Simulation summary

## CsBeAs in P-6m2
PET-MAD-S 1.6 (machine-learned potential) results
E_f: -0.47 eV per atom

## corundum-type vanadium sesquioxide, +1.6% uniaxial strain parallel to [0001]
HSE06 hybrid DFT results
largest on-site spin moment: 1.675 Bohr magnetons
total energy per atom referenced to zero strain: 2.223 meV per atom
uniaxial tensile stress (negative in compression): 4.345 GPa
experiment: unstrained V2O3 (R-3c): ordered moment = 1.2 μB (for V)

## Na3H2F in P-3m1
GGA-PBEsol results
E_f: -1.04 eV per atom

## Ti2Rh in I4/mmm, -1.2% (001) biaxial strain
HISS results
remark: doubtful: the average over energy may be far from the value at the Fermi level itself, and can even change the other way
average DOS within approximately ±0.2 eV of the Fermi level: 0.329 states/eV per atom